Compound; Symmetry; Theory; Remark; ΔE_mix vs. Immm Sc3In2N5 and Immm Sc3Al2N5 [meV/atom]
Sc3AlInN5; Imm2; DFT (LDA); doubtful: it includes the strain energy of another functional's geometry; 36.13